Calculated properties

Compound & Space group & System & Theory & Remark & Result \\
\hline
Cu_Al at the Σ3 (112)[1$\bar{1}$0] STGB in CsCl-type IrAl & - & one segregated atom for every 0.88 nm² of boundary & DFT-r2SCAN & not checked against measurements & solute binding energy at the most stable site relative to a substitutional site in bulk IrAl, negative if bound -0.13 eV \\
caesium & Im$\bar{3}$m & crystal structure from r2SCAN & r²SCAN + spin-orbit coupling + Boltzmann transport with a constant mean free path & the same calculation in r2SCAN missed its lab check & ordinary low-field Hall coefficient R$_{H}$ at 295 K (negative for electrons) -7.65 ×10⁻¹⁰ m³/C \\
α-quartz silicon(IV) oxide & P3$_{2}$21 & complex of an As-on-Si substitution and a missing Si atom, charge 0, spin 1/2, about C1 symmetry, nucleus: Si with 4 O at 1.60 to 1.61 Å, 4.13 Å from the atom with the most spin & DD-PBE0 on HSE06 geometries & the isotropic part lacks core polarization & isotropic hyperfine constant a(²⁹Si) -0.40 MHz; anisotropic HF interaction constant b for ²⁹Si (defined by A∥ = a + 2b) -0.24 MHz \\
additional C atom in a-Ru$_{50}$Ta$_{50}$ & - & ensemble average over cells, tunneling effects ignored & r²SCAN + harmonic transition-state theory & not checked against measurements; for H in metallic glasses such barriers are mostly above the measured ones; a learned potential made the glass; may be off by several orders of magnitude & diffusion coefficient at 25 °C as log₁₀(D/(m²/s)) -39.1; diffusion coefficient at 100 °C as log₁₀(D/(m²/s)) -32.5; diffusion coefficient at 400 °C as log₁₀(D/(m²/s)) -20.9 \\
gas-phase dissociation CHF=CH⁺ (rearranged) → CHFC + H⁺ & - & parent molecule: 2-fluorovinyl radical & ωB97M-V//ωB97X-D3(BJ) & not checked against measurements & fragmentation energy at 0 K 8.87 eV \\
the gas-phase dissociative ionization e⁻ + SF2Cl → SFCl⁺ + F + 2 e⁻ & - & - & PBE0-D3(BJ)//ωB97X-D3(BJ) & not checked against measurements & thermochemical onset at 0 K 11.79 eV \\
clean platinum (111) surface & - & reaction Hf(NMe2)4 → C8H23HfN4* + H* (by C-H scission; Hf(NMe2)4 = tetrakis(dimethylamido)hafnium) at a full inhibitor layer of aniline (bound by aniline → aniline*; 1.8 per nm²), less one molecule per cell,, supercell area 1.67 nm², p$_{gas}$ = 10 Pa & transition-state theory on optB88-vdW//r²SCAN+rVV10 & not checked against measurements; assumes that the H is carried off; with estimated vibrations & log10(r$_{net}$ / s⁻¹) per site at 150 °C, competing reactions neglected 2.0; log10(r$_{net}$ / s⁻¹) per site at 250 °C, competing reactions neglected 3.8; log10(r$_{net}$ / s⁻¹) per site at 350 °C, competing reactions neglected 3.8 \\
gaseous Mo(OH)2⁻ & - & quartet, anion of: dihydroxomolybdenum & ωB97X-D3(BJ) & - & zero-point vibrational energy (ZPVE) 0.675 eV; min. harmonic vib. freq. 87 cm^-1; largest harmonic wavenumber 3831 cm^-1 \\
elementary step Mo(NH)* → MoN* + H* on β-Mo$_{2}$N(001) (Mo/N termination) & - & - & rev-vdW-DF2 & this method missed its lab check; the program warned about an electronic state & E$_{TS}$ − E$_{IS}$, with the adsorbed reactant as initial state 0.90 eV \\
initially clean bixbyite Y$_{2}$O$_{3}$(111) after adsorption of 1.5 HF/nm² & - & periodic surface cell, 1.94 nm² in area & r²SCAN+rVV10 & from a provisional projection & mean ICOHP of the intact Y–O back bonds before modification, for surface Y bonded to 1 F of the added atoms -4.04 eV; mean ICOHP per intact Y–O back bond in the modified surface, surface Y carrying 1 added F -3.60 eV \\
the gas-phase reaction InH2(OSiMe3) → InH2 + OSiMe3 & - & - & ωB97M-V//PBE0-D3(BJ) & not checked against measurements & bond dissociation enthalpy, ΔH_298 402.2 kJ mol⁻¹; free energy change ΔG for the reaction at 298 K, 1 bar 354 kJ mol⁻¹; free energy change ΔG for the reaction at 500 K, 1 bar 320 kJ mol⁻¹; free energy change ΔG for the reaction at 700 K, 1 bar 286 kJ mol⁻¹ \\
aluminium & Fm$\bar{3}$m & vacancy & r²SCAN + transition-state theory with r²SCAN vibrations & this method missed its lab check on diffusion in compounds, but not in pure metals & lg D of the migrating defect, D in cm² s⁻¹, 300 °C -8.2 \\
gas-phase reaction Bi(OiPr)3 + NH3 → Bi(NH2)(OiPr)2 + iPrOH & - & - & ωB97M(2)//PBE0-D3(BJ) & not checked against measurements; the barrier from the reactants' complex may be much higher & one-step barrier height in enthalpy at 298 K with respect to the free reactants 50.3 kJ mol⁻¹ \\
amorphous mixed oxide of indium, gallium and zinc in the atomic proportions 3:1:1 & - & In atom (bonded to 5 O; 3.61 Å from the defect) at an O vacancy (charge +2; the missing O was bonded to 1 In and 2 Ga; nearest metals Ga at 2.0 Å, In at 2.1 Å, Ga at 2.3 Å, Zn at 2.7 Å and In at 3.4 Å) & DFT-r2SCAN & such values missed their lab check, which had only other elements; a learned potential made the glass & C_Q(¹¹⁵In) -306 MHz; quadrupole asymmetry parameter η 0.83 \\
monoclinic P21/c ZrO$_{2}$ co-doped with Ga (6.25%) and Nb (6.25%) on the cation sublattice & - & unstressed, disorder represented by a single Zr$_{28}$Ga$_{2}$Nb$_{2}$O$_{64}$ quasirandom cell & r²SCAN+rVV10 & - & mean static dielectric constant at fixed strain 20.7; minimum principal static dielectric constant (clamped, constant strain) 16.8; intermediate principal clamped static permittivity ε^S 21.8; greatest principal value of the static relative permittivity tensor at zero strain change 23.4 \\
gas-phase reaction Si(NMe2)2(OH)2 → Si(NMe2)(OH)2 + NMe2 & - & - & r²SCAN-D4//PBE0-D3(BJ) & not checked against measurements & bond dissociation enthalpy, ΔH_298 379.4 kJ mol⁻¹ \\